DFT results

r2SCAN with HSE06 band edges gives a Zn antisite on the S site (Zn_S) in orthorhombic Dy₂ZnS₄ [Pnma, no. 62] (site 8d at 0.17 0.52 0.25) (remark: further charges may be stable) a ZPL for capture of a valence-band hole (initial charge state 0) of 2.38 eV, a lattice reorganization energy λ (h⁺ capture, initial q = 0) of 0.74 eV, a luminescence peak if a centre of charge 0 captures a hole radiatively of 1.64 eV and an emission bandwidth at 300 K for hole capture by a center of charge 0 of 0.47 eV. DFT-HSE06 predicts that the (110) facet of monoclinic AgInTeSe [Cc, no. 9] (terminated by Ag over Te, from the bulk band edges) has an E_vac − E_CBM of 4.5 eV. r2SCAN with HSE06 band edges gives a vanadium-on-Ga substitution in cubic Ga₄As₃P [P4̄3m, no. 215] (in the growth that favours it most) a formation energy at the VBM for charge state +2 of 2.50 eV, a formation energy at the VBM for charge state +1 of 1.95 eV, a formation energy at the VBM for charge state 0 of 1.69 eV, a formation energy at the VBM for charge state -1 of 2.96 eV and a formation energy at the VBM for charge state -2 of 5.09 eV. DFT-r2SCAN gives the (110) facet of orthorhombic NbNiB [Cmcm, no. 63] (terminated by Nb over Ni) a half the trace of the surface stress tensor (tensile positive) of 1.5 N/m. DFT-HSE06 predicts that the (101̄) facet of monoclinic BaIn₂As₂ [P2/m, no. 10] (terminated by In over In and In, from the bulk band edges) has an ionisation energy of 4.5 eV. r2SCAN+rVV10 predicts that CrSb3S8 [R-3m] has a Cr local moment of 2.47 μB. DFT-r2SCAN predicts that a neutral vacancy on the Ba sublattice (V_Ba) in monoclinic Ba₆Au₃In [P2₁/m, no. 11] (site 2e at 0.03 0.25 0.39, Ba-rich) has an E_f of 1.2 eV. DFT-r2SCAN gives the (101̄1) facet of rhombohedral Sr₆BiAl(BO₃)₆ [R3̄, no. 148] (terminated by half a plane of AlO₂ over O, from the bulk band edges) an E_vac − E_CBM of 2.0 eV. DFT-HSE06 predicts that H at an interstitial site (Hᵢ) in anti-Ruddlesden-Popper Ca₄Sb₂O has a (+1/-1) charge transition level above the VBM of 0.63 eV and a (+1/-1) charge transition level below the CBM of 0.91 eV. r2SCAN+rVV10 predicts that the (010) facet of alpha-BeBr₂ (terminated by Br over Be) has a half the trace of the surface stress tensor (tensile positive) of 0.0 N/m. DFT-r2SCAN gives the (110) surface of BaPtGe [P213] (ending in Ba over BaPtGe) a work function φ of 2.2 eV. DFT-r2SCAN gives a small hole polaron in monoclinic CuSi₂P₃ [Cc, no. 9] (remark: no self-trapped carrier was found) an energy gain of the trapped state over the delocalized state of 0.00 eV. r2SCAN+rVV10 predicts that the (001) facet of orthorhombic SrLaAgTe₃ [Cmcm, no. 63] (terminated by half a plane of SrAgTe over Te) has an outward shift δz of outer Sr atoms with respect to mid-slab of -0.79 Å, an outward shift δz of outer Te atoms with respect to mid-slab of 0.22 Å and an outward shift δz of outer Ag atoms with respect to mid-slab of -0.35 Å. r2SCAN with HSE06 band edges gives an As-on-P substitution (As_P) in orthorhombic MoFe₂P₁₂ [Pbcn, no. 60] (site 8d at 0.09 0.44 0.36, in the growth that favours it most) a formation energy with the Fermi level at midgap of 0.33 eV. DFT-HSE06 gives Nb on Mg's site in Mg3Nb2O8 [Cmce] (site 4a at 0 0 0) a (+3/+2) charge transition level above the VBM of 2.14 eV, a (+3/+2) charge transition level below the CBM of 3.97 eV, a (+2/+1) charge transition level above the VBM of 3.31 eV, a (+2/+1) charge transition level below the CBM of 2.80 eV, a (+1/0) charge transition level above the VBM of 4.50 eV and a (+1/0) charge transition level below the CBM of 1.61 eV. r2SCAN with HSE06 band edges predicts that Se vacancy in CuInZrSe3 [Cmcm] (site 8f at 0 0.37 0.05) (remark: further charges may be stable) has a zero-phonon transition energy for electron capture by the q = +1 defect of 0.40 eV, a reorganization energy for electron capture by the q = +1 defect of 0.26 eV, an average phonon energy ⟨ħω⟩ for electron trapping at a defect of charge +1 of 10 meV, a lower-bound Huang-Rhys factor for capture of an electron by the defect with charge +1 of 27.6 and a classical barrier for nonradiative electron capture in the +1 charge state of 0.02 eV.